DFT results

formula	space group	method	result
La2Co4SiGeN2	Amm2	DFT (r2SCAN)	density 7.460 g cm⁻³; mean NN distance 2.122 Å; cell parameter a 6.866 Å; length of lattice vector b 3.778 Å; cell length c 11.02 Å; average bond length from Ge to its 6 closest atoms 2.444 Å
Cs2AgPbBr3Cl3	Fmm2	DFT (PBEsol)	density 4.799 g cm⁻³; mean NN distance 2.877 Å; cell parameter a 10.62 Å; length of lattice vector b 11.11 Å; cell length c 10.88 Å; average bond length from Cl to its 2 closest atoms 2.657 Å
MgAu₂Al	I4/mmm	DFT (r2SCAN)	density 11.13 g cm⁻³; mean NN distance 2.785 Å; average bond length from Mg to its 12 closest atoms 2.922 Å; average bond length from Au to its 12 closest atoms 2.922 Å
Lu2SiGeO7	Cm	DFT (r2SCAN)	density 6.467 g cm⁻³; mean NN distance 1.772 Å; cell parameter a 6.828 Å; length of lattice vector b 8.931 Å; cell length c 4.847 Å; cell angle beta (conventional cell) 102.1 °
As₂PTe₃	Cm	r²SCAN+D3(BJ)	density 5.973 g cm⁻³; mean NN distance 2.635 Å; cell parameter a 46.67 Å; length of lattice vector b 3.954 Å; cell length c 6.848 Å; cell angle beta (conventional cell) 97.19 °
MnCu₃Fe₆Al₆	C2	DFT (PBEsol)	density 6.673 g cm⁻³; mean NN distance 2.414 Å; cell parameter a 4.926 Å; length of lattice vector b 16.21 Å; cell length c 4.926 Å; cell angle beta (conventional cell) 110.0 °
La9CoNi2Bi3	P-3m1	DFT (r2SCAN)	density 7.252 g cm⁻³; mean NN distance 2.903 Å; cell parameter a 7.620 Å; cell length c 9.349 Å; average bond length from Co to its 6 closest atoms 2.660 Å; average bond length from Ni to its 6 closest atoms 2.714 Å
Ni₂Pt₂Al₅Si₃	Fmm2	DFT (r2SCAN)	density 6.620 g cm⁻³; mean NN distance 2.399 Å; cell parameter a 7.894 Å; length of lattice vector b 7.919 Å; cell length c 11.66 Å; average bond length from Al to its 10 closest atoms 2.687 Å